DFT-HSE06 run on amorphous indium tin zinc oxide (In:Sn:Zn = 4:1:1 in atomic ratio) with interstitial hydrogen, mean over samples, E_F = E_c, versus ½H2 (remark: a learned potential made the glass; not checked against measurements) finished: site-minimum formation energy, charge +1 = -1.59 eV, E_form at the most stable site (q = -1, hydride only for q = -1) = 1.13 eV